Simulation summary

Calculations on Pd5 cluster adsorbed on the bare TiN(111) surface with Ti termination (non-reacted adsorption configuration) with PBEsol (remark: the same calculation in r2SCAN+rVV10 missed its lab check; includes a change of the slab's own moment; a larger cell may hold a lower, longer shape; the slab's magnetism may be an artefact) yield an energy of the heaped or upright form less the flat-lying form of 2.51 eV. Calculations on adsorbed W cluster of size n = 4 on an isolated MoS2 monolayer with a 1/16 fraction of S vacancies in its top S plane (non-reacted adsorption configuration) with PBEsol (remark: the same calculation in r2SCAN+rVV10 missed its lab check; rests on an intact structure that is metastable against reacting with the surface; the flat form isn't level) yield an energy of the heaped or upright form less the flat-lying form of -0.60 eV. With rev-vdW-DF2, we obtain for Cu_4 on α-cristobalite SiO2(101) with 4.9 F/nm² (non-reacted adsorption configuration) (remark: the same calculation in r2SCAN+rVV10 missed its lab check) an energy of the heaped or upright form less the flat-lying form of -0.09 eV. Calculations on iridium cluster containing 4 atoms, supported on copper(111) (non-reacted adsorption configuration) with PBEsol (remark: the same calculation in r2SCAN+rVV10 missed its lab check; a larger cell may hold a lower, longer shape) yield an energy of the heaped or upright form less the flat-lying form of 1.70 eV. With PBEsol, we obtain for an adsorbed Rh cluster of 4 atoms on fluorinated alpha-Al2O3 (0001) having 15.3 F/nm² in bridging positions (non-reacted adsorption configuration) (remark: the same calculation in r2SCAN+rVV10 missed its lab check) an energy of the heaped or upright form less the flat-lying form of -0.04 eV. Calculations on Bi_5 cluster on Si(100)-(2×1) with H on both dimer atoms, one apiece (non-reacted adsorption configuration) with r²SCAN+rVV10 (remark: this method missed its lab check; the flat form isn't level) yield an energy of the heaped or upright form less the flat-lying form of -1.07 eV.